First-principles data

Crystal, Space group, Theory, ε∞ (PBEsol)
α-GeSe, -, "PBEsol, on the structure from r2SCAN+rVV10", 17.66
Cs₂SbF₇, "Fm3̄m, cubic", "PBEsol, on the structure from r2SCAN", 3.13